H_fcc/Ru(0001) at θ_H = 1, C atom (in C2H5O; bonded to 2 H, O and C) of reacted MeCHO (turned into C2H5O (with H from the slab, on Ru)), coverage 0.99 per nm² by PBEsol ΔSCF on r2SCAN+rVV10 geometries (remark: not checked against measurements; other products may be lower) => core-level C 1s binding-energy shift (relative to C bonded to H, O and C in gaseous MeCHO, after adding the adsorbate-free surface's work function) -2.96 eV
hydroxylated (1̄11) surface of monoclinic HfO₂ with 2.3 terminal and 2.3 bridging OH groups per nm², C atom (in C2F3O2; bonded to 2 O and C) of reacted CF3COOH (split into C2F3O2 (on Hf) and H (on O)), coverage 0.76 per nm² by PBEsol ΔSCF on r2SCAN+rVV10 geometries (remark: not checked against measurements; other products may be lower; less sure, as electrons probably drifted into a level that the hole pulls down) => C 1s BE shift (reference: C attached to C and 2 O in CF₃COOH vapor) -2.19 eV
Ir(111), with a quarter layer of O in fcc hollows (2×2), C atom (bonded to 3 H and C) of intact adsorbed EtOH, coverage 0.98 per nm² by r2SCAN ΔSCF on r2SCAN+rVV10 geometries (remark: not checked against measurements) => core-level C 1s binding-energy shift (relative to C bonded to 3 H and C in gaseous EtOH, after adding the adsorbate-free surface's work function) -0.65 eV, initial-state part of the C 1s shift (relative to C bonded to 3 H and C in gaseous EtOH, after adding the adsorbate-free surface's work function) 1.23 eV, final-state (screening) part of the C 1s shift (relative to C bonded to 3 H and C in gaseous EtOH, after adding the adsorbate-free surface's work function) -1.88 eV
monoclinic ZrO2 [P21/c], C on O's site next to C on O's site, charge +2, on the O site with 3 Zr at 2.05 to 2.16 Å, atom: C with 1 C at 1.25 Å and 3 Zr at 2.36 to 2.75 Å, part of the defect by r2SCAN ΔSCF (remark: such values missed their lab check; less sure, as charge may have moved towards the hole) => C 1s BE shift referenced to the C_i defect with charge +4 -7.93 eV, C 1s XPS shift due to final-state effects (referenced to interstitial carbon in the +4 charge state) -0.94 eV
adsorbate-free Mo (110) facet, C atom (bonded to H, 2 C and Co; one of 5 alike) of intact adsorbed CoCp(CO)2, coverage 0.89 per nm² by RPBE ΔSCF on r2SCAN+rVV10 geometries (remark: not checked against measurements) => core-level C 1s binding-energy shift (relative to C bonded to H, 2 C and Co in gaseous CoCp(CO)2, after adding the adsorbate-free surface's work function) -1.74 eV
Si(100)-(2×1), with one H on each dimer atom, C atom (in C4H10Al; bonded to 2 H, C and Al; one of 2 alike) of the adsorbed product of the step Si-H* + AlEt3 → Si-AlEt2* + C2H6, coverage 0.85 per nm² by PBEsol ΔSCF on r2SCAN+rVV10 geometries (remark: not checked against measurements; the product may have lower forms) => C 1s binding energy shift relative to C bonded to 2 H, C and Al in gas-phase triethylaluminum -1.07 eV
(101)-oriented α-cristobalite SiO₂ with a single-silanol surface concentration of 4.9 × 10¹⁴ cm⁻², C atom (in C2H5Zn; bonded to 3 H and C) of the adsorbed product of the step O-SiMe3* + ZnEt2 → O-ZnEt* + SiMe3Et (earlier: SiMe3(NMe2) binds at O-H and loses NMe2 as HNMe2), coverage 0.61 per nm² by PBEsol ΔSCF on r2SCAN+rVV10 geometries (remark: not checked against measurements; the product may have lower forms) => core-level C 1s binding-energy shift (relative to C bonded to 3 H and C in gaseous ZnEt2) -0.26 eV
bare TiN(100), C atom (in C3H9Si; bonded to 3 H and Si; one of 3 alike) of the adsorbed product of the step SiMe3Cl → SiMe3* + Cl*, coverage 0.86 per nm² by PBEsol ΔSCF on r2SCAN+rVV10 geometries (remark: not checked against measurements; the product may have lower forms) => C 1s core-level shift relative to C bonded to 3 H and Si in gas-phase SiMe3Cl (adsorbate-free surface's work function added) -2.22 eV